hydroxylated monoclinic HfO2(-111), with 2.3 terminal OH and 2.3 bridging OH per nm², band of the skeletal bend at C bonded to two C and N (mixed with the skeletal bend at CH bonded to two C; skeletal bend at Hf bonded to N and six O; the 3rd highest in wavenumber of 4 such; one mode per cell) at the reacting site after the step OH* + aniline → NHPh* + H2O, 1.3 nm² cell | rev-vdW-DF2 (remark: such values missed their lab check in r2SCAN+rVV10; the product may have lower forms) | harmonic frequency 478 cm-1
the gas-phase reaction Co(acac)3 + HF → CoF(acac)2 + Hacac, acac: acetylacetonato | ωB97M(2)//PBE0-D3(BJ) (remark: not checked against measurements; the saddle lies below the separated products; the products need a change of spin; the barrier from the reactants' complex may be much higher) | one-step enthalpic barrier at 298 K, measured from the isolated reactants 117.6 kJ mol⁻¹
removal of a neutral NH fragment from HNCO⁺ in vacuum to leave CO⁺, parent molecule: isocyanic acid | ωB97M-V//ωB97X-D3(BJ) (remark: not checked against measurements) | dissociation energy at 0 K 6.46 eV
HNEtMe adsorbed on bare Si(100), with buckled dimers (p(2×2)), molecular adsorption, coverage 0.85 nm⁻² | ωB97M-V//r2SCAN+rVV10 (remark: the same calculation in r2SCAN+rVV10 missed its lab check) | binding energy to the surface (negative if bound) -2.21 eV
Ti adatom defect on a suspended 1T-PtSe$_{2}$ monolayer | rev-vdW-DF2 (remark: the same atoms are lower as another defect; such values missed their lab check) | transition level ε(+1/0) measured from the VBM 0.03 eV | transition level ε(+1/0) measured down from the CBM 1.27 eV | charge-state transition energy E(+1/0) on the absolute vacuum scale -5.83 eV | transition level ε(0/−1) measured from the VBM 1.92 eV | transition level ε(0/−1) measured down from the CBM -0.62 eV | charge-state transition energy E(0/-1) on the absolute vacuum scale -3.94 eV
gas-phase negative ion formation via e⁻ + YCl$_{2}$I → YClI + Cl⁻ | CCSD(T)//ωB97X-D3(BJ) (remark: not checked against measurements) | thermochemical onset at 0 K 1.80 eV
bcc Mo(110) / 3.5 O atoms per nm² / bcc W(110) junction, stack given from the bottom up, maximum strain 0.3%, parallel close-packed rows | r2SCAN + Landauer transport (remark: this method missed its lab check on sharp joins of pure metals; an idealized interface) | specific resistance (resistance × area) 0.624 fΩ m² | 1 − T̄ for electrons incident from the lower Mo (T̄ = mean transmission probability) 48.3 % | average electron reflection coefficient, incident from the top W 26.1 % | G/A (Landauer) 0.5965 ×10¹⁵ S/m²
amorphous Si3N4 with 4.3 NH2 and 4.3 NH per nm², tetrakis(dimethylamido)molybdenum adsorbed on a full inhibitor layer of acetic acid (bound by AcOH + NH2* → C2H3O2* + NH3; 4.3 per nm²), less one molecule per cell,, 1.16 nm² cell, gas at 10 Pa | transition-state theory on optB88-vdW//r2SCAN+rVV10 (remark: not checked against measurements; one patch of a glass that a learned potential made; the slab has a lower form; with estimated vibrations) | lg θ$_{eq}$ for molecular adsorption at 250 °C, with no reactions considered -5.7
a free-standing (201) film of 8 cation layers cut from antipolar orthorhombic (Pbca) ZrO2, indexed on a 10.1 × 5.3 × 5.1 Å cell, with 3 H2O taken up on each face per 75 Å² cell | PBEsol on r2SCAN+rVV10 geometries (remark: not checked against measurements) | energy with respect to the bulk monoclinic (P21/c) phase and isolated H$_{2}$O at 0 K 167.1 meV per cation | E(parent bulk) − E(monoclinic P21/c bulk) 41.0 meV per cation
non-crystalline Ga$_{2}$O$_{3}$, O atom (neighbours Ga at 1.86 Å (which has 5 O), Ga at 1.90 Å (5 O), Ga at 1.92 Å (5 O)), defect-free, melt-quenched sample 1, broadened by 1 eV, energy scale aligned to the experimental peak of ZnO | LAK with a full core hole on r2SCAN geometries (remark: not checked against measurements; a learned potential made the glass) | O K-edge absorption cross section at the 1st of 2 peaks 1.30 Mb | cross section at the 2nd of 2 maxima in the O K-edge NEXAFS 0.83 Mb
amorphous In-Ga-Zn-O (In:Ga:Zn = 10:1:1), O atom (bonded to 4 In; 3.49 Å from the defect) at interstitial H (charge -1; as a hydroxyl; nearest metals In at 2.6 Å, Ga at 2.7 Å, In at 2.7 Å, In at 3.1 Å and Zn at 3.2 Å) | DFT-r2SCAN (remark: not checked against measurements; a learned potential made the glass; metals trap two of the electrons, and in HSE06 such forms are almost never as stable as charge +1; includes a lasting rearrangement of the glass; without the cell's charged background, about 0.2 eV higher per unit of positive charge; with the core hole its sign may differ) | initial-state oxygen 1s core-electron binding energy minus its mean value in the film without defects 0.02 eV | defect-induced initial-state shift in the O 1s binding energy of the same atom 0.05 eV
amorphous InGaZnO4, In atom (neighbours O at 1.98, 2.26, 2.35, 2.39 and 2.51 Å; H at 1.79 Å; nearest metal Ga at 3.10 Å; 1.79 Å from the defect) at an O vacancy holding two H (charge +2; as one H on metal and a hydroxyl; the missing O was bonded to 3 In and 1 Zn; nearest metals In at 2.0 Å, In at 2.3 Å, In at 2.4 Å, Zn at 2.4 Å and Zn at 3.0 Å) | HSE06 ΔSCF on r2SCAN geometries (remark: not checked against measurements; a learned potential made the glass; without the cell's charged background, about 0.2 eV higher per unit of positive charge) | In 3d binding energy relative to the average for indium in the defect-free film 0.48 eV
gold film strained to the in-plane lattice constant of bare, titanium-terminated TiN(111) | r2SCAN+rVV10 | pseudomorphic strain of the layer relative to its own face-centred cubic (111) plane (positive when stretched) 3.0 %
gaseous OsCl4⁻, anion of: osmium tetrachloride | ωB97M-V//ωB97X-D3(BJ) | GS spin multiplicity 4
gas-phase dissociative electron attachment e⁻ + GeMe2(SiH3) → GeMe(SiH3) + CH3⁻ | PBE0-D3(BJ)//ωB97X-D3(BJ) (remark: not checked against measurements) | thermochemical onset at 0 K 2.38 eV
Sn occupying a single Si vacancy 0.6 Å below the δ-Ni$_{2}$Si(100) surface with Ni termination, indexed with b < a < c, Sn off-site after relaxation | BEEF-vdW on rescaled rev-vdW-DF2 geometries (remark: the same calculation in rev-vdW-DF2 missed its lab check on pure metals; the clean slab may be magnetic) | substitutional energy of Sn at the Si site (reference states: crystalline α-Sn and Si) 0.37 eV
wurtzite GaN with Mg on 4.17% of the cation sites and Hf on 4.17% of the cation sites, stress-free, one quasi-random Ga44Mg2Hf2N48 cell, single domain | DFT-HSE06 (remark: not checked against measurements) | piezoelectric coefficient e$_{33}$ 0.92 C/m² | piezoelectric coefficient e$_{31}$ -0.43 C/m² | piezoelectric coefficient e$_{15}$ -0.29 C/m² | piezoelectric modulus e$_{31}$,f of a laterally clamped film -0.69 C/m²
rutile TiO$_{2}$ STGB with boundary plane (221) and tilt axis [1$\bar{1}$0] | DFT-HSE06 (remark: not checked against measurements; may depend on the cell's size) | ideal work of separation 1.11 J/m2
N-for-O substitution in amorphous In-Zn oxide with 1 In to every 1 Zn, O site originally coordinated by three Zn at 1.92, 1.96 and 2.04 Å and one In at 2.21 Å | HSE06 (relaxed in HSE06) (remark: a learned potential made the glass; not checked against measurements, and a related check on crystals missed; one site in one model; includes a lasting rearrangement of the glass) | effective Hubbard correlation energy U of the defect -0.59 eV
TiN (titanium nitride) (Fm$\bar{3}$m), zinc replacing titanium (Zn$_{Ti}$), element-rich limits at μ$_{i}$ = μ$_{i}$(pure element) or where a vacancy formation energy reaches zero, other compounds neglected | RPBE on r2SCAN geometries (remark: not checked against measurements) | dissolution energy of Zn from bulk Zn (Ti-rich) 2.91 eV | dissolution energy of Zn from bulk Zn (N-rich) 1.14 eV
Al$_{2}$O$_{3}$/Al$_{0.25}$Ga$_{0.75}$N(0001), Al atom (bonded to 6 O at 1.86 to 1.98 Å; 1.7 Å into the amorphous Al2O3 from the interface at the Ga face (0001) of Al0.25Ga0.75N) in a stack | PBEsol ΔSCF on HSE06 geometries (remark: atoms' shifts narrowly missed their lab check; one small model of the interface; the glass has partly ordered; the frozen core made Al's shifts 12% off in test molecules; includes this model's interface dipole) | E$_{B}$ − ⟨E$_{B}$⟩ for Al 2p (average taken inside the Al$_{0.25}$Ga$_{0.75}$N) 0.68 eV | aluminum 2p binding energy shift excluding final-state effects, measured from the average line inside the Al$_{0.25}$Ga$_{0.75}$N 0.14 eV | final-state part of the Al 2p CLS (vs. Al$_{0.25}$Ga$_{0.75}$N interior mean) 0.54 eV
single Ru adatom at a B step (with a triangular microfacet) of Ru(0001), with Sn in every third edge site | transition-state theory on PBEsol (remark: the same calculation in r2SCAN+rVV10 missed its lab check on barriers; functionals disagree on its spin; the added element's arrangement is assumed) | per-path rate constant for hopping along the foot of the step at 25 °C 3.8e-08 s⁻¹ | per-path rate constant for hopping along the foot of the step at 100 °C 0.00038 s⁻¹ | per-path rate constant for hopping along the foot of the step at 250 °C 14 s⁻¹ | per-path rate constant for hopping along the foot of the step at 400 °C 4700 s⁻¹
gas-phase reaction NbCl3 → NbCl2 + Cl | a collision-limit estimate on ωB97M-V//PBE0-D3(BJ) with Lindemann falloff (remark: not checked against measurements) | upper bound on the rate constant as log10(k/s⁻¹), 300 °C, 100 Pa N$_{2}$ -24.3
a 4-atom Mo cluster on bare TiC(100), lowest heaped or upright form | r2SCAN+rVV10 | d$_{min}$(Mo-Mo) in the cluster 2.14 angstrom | d$_{min}$(C_surf) 2.03 angstrom | sum of the Bader charges of the cluster atoms 0.95 e | sum of the Hirshfeld spin moments of the cluster atoms 0.4 μB | cluster–substrate binding energy excluding the relaxation of the detached cluster (positive = bound) 7.77 eV